* the aqueous cleavage of the Si-O bond of Si(CH3)3-OH (a cluster model of a low-k organosilicate) by HF2⁻, 3 further explicit waters, etchant at 1 mol/L, direct path with no adduct: ωB97M-V/C-PCM//B3LYP-D4 (remark: this method missed its lab check) largest free energy barrier at 25 °C measured from the reactants or any preceding minimum 94.8 kJ/mol, per-bond log10 TST rate (rate in s⁻¹) for 1 M etchant at T = 25 °C -3.8
* monolayer of MoS2, one impact of a neutral 25 eV H atom, incident along the normal, aimed at a point 0.1 Å from the highest Mo atom, on a line that passes 1.77 Å from S at the top and 1.80 Å from S at the top, slab at 0 K, depths below the host's highest atom, negative above it: r2SCAN molecular dynamics (remark: one trajectory, not a mean) potential energy gain after 5.2 fs 24.51 eV, potential energy gain after 6.3 fs 1.61 eV, potential energy gain after 7.3 fs 0.15 eV, potential energy gain after 8.2 fs -0.04 eV, potential energy gain after 10 fs 0.00 eV, potential energy gain after 11 fs 0.06 eV
* VO(g) + e⁻ → V(g) + O⁻(g): PBE0-D3(BJ)//ωB97X-D3(BJ) (remark: not checked against measurements; a ground state's spin is unsure) thermochemical threshold E_th(0 K) 5.23 eV
* reaction (Cp)* → cyclo[CCHCHCHCH]* + H* on Al-terminated γ-TiAl(110): harmonic transition-state theory on rev-vdW-DF2 (remark: this method missed its lab check on barriers) log10 of the forward rate constant in s⁻¹ at 200 °C 3.3, log10 of the forward rate constant in s⁻¹ at 300 °C 4.9, log10 of the forward rate constant in s⁻¹ at 400 °C 6.0, log10 of the reverse rate constant in s⁻¹ at 300 °C, per site at unit coverages 3.9
* freestanding anatase (I41/amd) TiO₂ (112) slab with 6 cation layers, O → 2 Cl substitution, 1 per 29 Å² on each side: r2SCAN+rVV10 (remark: not checked against measurements) deviation of the cation interplanar spacing d_1,2 from its bulk value (planes indexed from the surface, averaged over the two film surfaces) -1.3 %, deviation of the cation interplanar spacing d_2,3 from its bulk value (planes indexed from the surface, averaged over the two film surfaces) 0.4 %, deviation of the cation interplanar spacing d_3,4 from its bulk value (planes indexed from the surface, averaged over the two film surfaces) 0.0 %
* oxygen interstitial at the coincident-site interface joining Al₃Sc(111) to the Ta-terminated WC-type TaN(0001) face, most stable site, solute coverage 1 atom per 0.87 nm², 1:4 coincidence cell, 0° rotation, TaN strained -1.6% and -1.6%: r2SCAN (remark: an idealized interface, with no sites tried inside the TaN) r_min(O–Al) measured from the solute 1.79 Å, r_min(O–Sc) measured from the solute 2.02 Å, r_min(O–Ta) measured from the solute 2.22 Å, O solute Voronoi volume 10.8 Å3
* reaction Rh(cyclo[CCH2CH2CHCHCH2CH2CH])(EtCp)* → Rh(EtCp)* + cyclo[CCH2CH2CHCHCH2CH2CH]* on Rh(211): optB88-vdW//rev-vdW-DF2 (remark: this method puts whole depositions too far uphill) reaction energy at infinite separation of the adsorbed species -1.32 eV
* GaP, carbon on the phosphorus site (CP): DD-RSH-CAM d_min(C–Ga), q = -1 2.04 Å, displacement of C from the lattice site in charge state -1 0.01 Å
* yttrium-doped HfO₂, monoclinic P21/c polymorph, 6.25% cation-site substitution, 1.56% of O sites vacant as compensation, no applied stress, one SQS realization with cell contents Hf₃₀Y₂O₆₃: r2SCAN smallest pseudocubic lattice constant 5.135 Å, intermediate pseudocubic lattice constant 5.198 Å, length of the longest pseudocubic cell edge 5.308 Å
* amorphous InGaZnO4 of low density (5.53 g/cm³), Ga atom (bonded to 4 O at 1.83 to 1.88 Å), defect-free, quenched sample 8: LAK on r2SCAN geometries (remark: such values missed their lab check; a learned potential made the glass) ⁷¹Ga quadrupole coupling constant (C_Q) -10.5 MHz
* interfacial P in the Ir(111)/Ti-TiN(111) coincidence interface (Ti-terminated TiN), 1 solute per 1.02 nm², 16:13 surface unit cell match, twist angle 13.9°, TiN strain 0.8% and 0.8%: r2SCAN (remark: not checked against measurements; an idealized interface, with no sites tried inside the TiN) solute segregation energy to the lowest-energy site from a substitutional site in bulk Ir (negative if bound) -1.06 eV
* TiSi₂ [Fddd], boron interstitial migration, with a the shortest axis and c the longest, at the highest saddle for diffusion within the (001) plane, B next to 3 Si and 1 Ti, host Si displaced off the lattice sites: r2SCAN minimum B-Si distance 1.93 Å, minimum B-Ti distance 2.22 Å, distance from B to the nearest ideal Si lattice site (vacant) 0.67 Å, B jump distance 2.40 Å
* NbAs [I4₁md], freestanding 1.77 nm thick membrane with (001) surface orientation, made, 12 atomic layers thick, inequivalent surfaces, Nb-terminated top covered by an ordered nitrogen overlayer at 8.3 atoms nm⁻²: r2SCAN DOS at E_F per conductor atom 0.338 states/(eV atom)
* amorphous indium gallium zinc oxide with an atomic ratio of In:Ga:Zn = 5:1:6, Zn atom (bonded to 5 O; to 4 O without the defect; 2.45 Å from the defect) at interstitial H (charge -1; as a hydroxyl; nearest metals Zn at 2.4 Å, Zn at 2.5 Å, Zn at 2.5 Å, Ga at 2.7 Å and In at 2.8 Å): LAK on r2SCAN geometries (remark: such values missed their lab check; a learned potential made the glass; it may ionize in a larger cell; metals trap two of the electrons, and in HSE06 such forms are almost never as stable as charge +1; includes a lasting rearrangement of the glass) zinc-67 quadrupolar coupling C_Q 6.3 MHz
* Mg(NO₃)(H₂O)₅⁺ (aq), octahedral, singlet, ligand bound by 1 O; ligand, in any protonation state: nitrate: ωB97M-V/SMD//B3LYP-D4 with 12 explicit outer waters total IAO charge on the outer water molecules 0.39 e
* rock salt GaN with Mg on 25% of the cation sites and Zr on 25% of the cation sites, stress-free, one quasi-random Ga24Mg12Zr12N48 cell: LDA (remark: the same calculation in r2SCAN+rVV10 missed its lab check) relative energy with respect to the wurtzite phase 164.4 meV per formula unit
* amorphous SiO2 with 4.1 OH per nm², reaction W(CO)6 → W(CO)5* + CO at a full inhibitor layer of (dimethylamino)trimethylsilane (bound by SiMe3(NMe2) + H* → SiC3H9* + C2H7N; 2.8 per nm²), 1.45 nm² cell: r2SCAN+rVV10 (remark: an unconfirmed saddle; one patch of a glass that a learned potential made; the slab has a lower form) atoms-in-molecules (AIM) charge of the reacting O atom at the transition state -1.68 e, atoms-in-molecules (AIM) charge of the reacting W atom at the transition state 1.56 e, atoms-in-molecules (AIM) charge of the reacting C atom at the transition state 1.20 e
* gas-phase dissociative electron attachment e⁻ + Mg(OMe) → Mg + OCH3⁻: CCSD(T)//ωB97X-D3(BJ) (remark: not checked against measurements) thermochemical threshold E_th(0 K) 1.02 eV
* iPrOH adsorbed on a free sheet of graphene, coverage 0.77 per nm², intact: r2SCAN+rVV10 shortest non-bonded adsorbate O to surface C distance 3.25 Å
* monoclinic HfO₂(010) sandwiched between TiN(001) electrodes, N on O's site (4.3 Å into the monoclinic HfO2(010) from the electrode's outer plane; nearest its centre are N at 0.0 Å, Hf at 2.1 Å and Hf at 2.2 Å) in a stack: PBEsol on r2SCAN geometries (remark: atoms' shifts narrowly missed their lab check; one small model of the interface; the stack has a lower, rebuilt form; includes a wider rearrangement of the stack) Hf 4f ΔBE due to the defect (initial state, single atom, r = 2.1 Å from the defect centre) -0.61 eV, initial-state Hf 4f BE shift due to the defect for the atom with the lower of 2 distinct values 2.2 Å from its center -0.34 eV, defect-induced initial-state Hf 4f binding-energy shift for one atom 2.2 Å from the defect center (higher-valued of 2 site types at that distance) 0.10 eV, Hf 4f ΔBE due to the defect (initial state, single atom, r = 2.3 Å from the defect centre) -0.23 eV, O 1s ΔBE due to the defect (initial state, single atom, r = 2.6 Å from the defect centre) -0.14 eV, initial-state O 1s BE shift due to the defect for the atom with the lower of 2 distinct values 2.7 Å from its center -0.32 eV
* m-HfO₂, lutetium on the hafnium site (LuHf), μ_tot(q = 0) = 1 μB, μ_tot(q = -1) = 0 μB: HSE06 (remark: the same atoms are lower as another defect; from an extrapolated curve; such values missed their lab check) ΔE_rel at q = 0, initial geometry q = -1 0.97 eV, Huang-Rhys parameter for charge state 0, from the relaxed geometry of charge state -1 30
* BaZn₅ [Cmcm], DFT structure at the r2SCAN level, a axis longest and c shortest: r2SCAN + Boltzmann transport with a constant mean free path (remark: this method missed its lab check) single-band carrier concentration at 295 K from the absolute value of the mean R_H 1.50 ×10²² cm⁻³, μ_Hall/ℓ (T = 295 K, MFP ℓ in nm) 2.15 cm²/(V s)
* CH₃C(CH₂)NCCHN* dissociation to CH₂C(CH₂)NCCHN* + H* on Ni-terminated δ-Ni₂Si(100) (cell axes ordered b < a < c): rev-vdW-DF2 C–H distance in the transition state, breaking bond 1.61 Å, magnitude of the imaginary frequency at the transition state in the rigid-slab approximation 851 cm^-1, q_ads(TS), net Bader charge -1.26 e, ZPVE correction to the forward barrier height -0.14 eV
* decomposition of chemisorbed or physisorbed HCN to surface-bound CN and H on Si/Ti-terminated Ti₅Si₃(0001): harmonic transition-state theory on optB88-vdW//rev-vdW-DF2 (remark: the same calculation in rev-vdW-DF2 missed its lab check on barriers; its magnetic state may differ from rev-vdW-DF2's; the program warned about an electronic state) log10 of the forward rate constant in s⁻¹ at 200 °C -4.5, log10 of the forward rate constant in s⁻¹ at 300 °C -1.4, log10 of the forward rate constant in s⁻¹ at 400 °C 0.9, base-10 logarithm of the reactive sticking coefficient at 300 °C 0.0
* amorphous In-Ga-Zn oxide (In:Ga:Zn = 1:4:1), O atom (bonded to 2 Ga and 1 Zn at 1.83 to 2.06 Å), defect-free, quenched sample 1: HSE06 on r2SCAN geometries (remark: such values missed their lab check; a learned potential made the glass) C_Q(¹⁷O) 4.36 MHz
* aqueous cleavage of the Ti-N bond of Ti(OH)3-NHTi(OH)3 (a cluster model of the oxidised surface of a nitride of Ti) by water (helped by NH3), microsolvated by 3 additional H2O, c(etchant) = 1 mol/L, bond hydrolysis: ωB97M-V/C-PCM//B3LYP-D4 (remark: this method missed its lab check; includes the metal's uptake of water; the metal may hold too few waters; forms with a further bridge, which can be much lower, were left out) Gibbs energy change ΔG for forming the prereaction complex from the separated reactants at 25 °C -41.2 kJ/mol, ΔG‡ (Ti–N cleavage, 25 °C, vs. separated reactants) -13.8 kJ/mol, relative free energy of the product complex (PC) at 25 °C, with the sum of the isolated reactants set to zero -105.1 kJ/mol
* formation of the Br⁺ fragment ion from gaseous FeBr(CO)₄⁺ by neutral loss of Fe(CO)₄: ωB97M-V//ωB97X-D3(BJ) (remark: not checked against measurements; a ground state's spin is unsure) dissociation energy at 0 K 6.49 eV
* N on O's site in amorphous In-Ga-Zn oxide (In:Ga:Zn = 1:3:2), at an O site originally bonded to Ga at 1.87 Å, In at 2.07 Å, In at 2.07 Å: HSE06 (remark: a learned potential made the glass; not checked against measurements, and a related check on crystals missed; a single hole may be bound too weakly; one site in one model) effective electron correlation energy (U) 1.31 eV
* amorphous In-Ga-O with In:Ga = 3:1, nearest metal to an H on metal at an O vacancy holding one H (charge -1; with two electrons trapped on metals): r2SCAN (remark: such values missed their lab check; a learned potential made the glass; most sites may ionize in a larger cell; some sites include a lasting rearrangement of the glass; most sites are probably less stable than at charge +1) gallium-71 quadrupolar coupling magnitude C_Q averaged across 5 sites where the atom is gallium 16.2 MHz, lowest absolute value of e²qQ/h (C_Q) for ⁷¹Ga among 5 such sites occupied by gallium 10.7 MHz, largest magnitude of the ⁷¹Ga quadrupole coupling constant C_Q over 5 sites where the metal is Ga 22.8 MHz, site-to-site variation (1σ) in the magnitude of the ⁷¹Ga nuclear quadrupole coupling constant C_Q among 5 gallium sites 4.4 MHz
* wurtzite AlN [P63mc], Hf on Al's site next to O on N's site, in its lowest form at each charge: DD-r2SCAN (remark: not checked against measurements) trap level E_t − E_v (1+/0) 4.89 eV, pressure coefficient of ε(+1/0) − E_V 23 meV/GPa, linear pressure coefficient of E_CBM − ε(+1/0) 21 meV/GPa
* Cl⁻ production by DEA to gas-phase ZnFCl with ZnF as the neutral fragment: ωB97M-V//ωB97X-D3(BJ) (remark: not checked against measurements) thermochemical threshold E_th(0 K) 0.81 eV
* HCOOH adsorbed on bare Mo(110), coverage 0.89 per nm², intact: rev-vdW-DF2 min. d(C–Mo), adsorbate C to surface Mo 2.20 Å